We ran MS2 on CaBrCl [No. 10] (remark: doubtful: it includes the strain energy of another functional's geometry) and found that its E_mix (ref. CaBr₂ and CaCl₂, both Pnnm) is 2.823 meV per atom.